* In4CuPd [P4/mmm]: HSE06 (remark: doubtful) average DOS within approximately ±0.4 eV of the Fermi level 0.314 states/eV per atom, isotropic shear modulus μ (Hill approximation) 32.68 GPa, Young's modulus (Voigt–Reuss–Hill average) 85.12 GPa, ν_VRH 0.302, longitudinal acoustic velocity (polycrystalline average) 3.779 km s⁻¹, polycrystalline shear wave velocity 2.011 km s⁻¹
* CuLaO3 [R-3c], Cl incorporated on the O sublattice (Cl_O), 1 out of 24: LDA average DOS within approximately ±0.4 eV of the Fermi level 0.278 states/eV per atom
* In5S7 [C2/m]: HISS average DOS within approximately ±0.4 eV of the Fermi level 0.112 states/eV per atom
* Cr4Mo5 [I4/mmm], neutral Cr vacancy (V_Cr), 27 atoms per supercell: HSE06 (remark: doubtful) average DOS within approximately ±0.4 eV of the Fermi level 0.537 states/eV per atom